First-principles data

1. ZnO (space group P63mc) doped with 1.2×10²¹ cm⁻³ As (2.78% of the Zn sublattice), neutral dopants repeated periodically, r2SCAN lattice constants of the undoped host, site symmetry m (Cs), SOC neglected: r2SCAN meta-GGA (remark: not checked against measurements; another form is close in energy, and other methods may prefer it) Fermi level above the conduction band edge (undoped host with as many electrons in rigid bands) 1.216 eV, density of states at the Fermi level (undoped host with as many electrons in rigid bands) 2e+21 per eV per cm³
2. Nb3 cluster on defective freestanding 1L-MoS2, with 1 of every 16 top-face S atoms missing, most stable cluster geometry obtained, surface reaction not included: rev-vdW-DF2 (remark: the same calculation in r2SCAN+rVV10 missed its lab check; each separated part has a vacancy of its own; rests on an intact structure that is metastable against reacting with the surface; the flat form isn't level) binding energy per atom against isolated adatoms (positive if bound) -0.54 eV, energy to detach one atom as an isolated adatom -1.02 eV
3. cubic Ni3Si (space group Pm-3m, no. 221), vacancy-assisted Rh migration, Ni-site substitutional–vacancy pair, vacancy also on the Ni site: RPBE on r2SCAN geometries (remark: not checked against measurements; an upper bound; activation energies built on it missed their lab check) migration barrier (in all three dimensions) 1.02 eV, top of the highest hop in which the guest moves (above the lowest guest-vacancy pair) 0.92 eV
4. Ir atom dissolved interstitially in amorphous AlN, q = +1 e, Fermi level in mid-gap, arithmetic mean over the global-minimum sites of the cells: HSE06 on r2SCAN geometries (remark: not checked against measurements; a learned potential made the glass; the glass settled further in some cells) solution energy (against a free Ir atom) -4.01 eV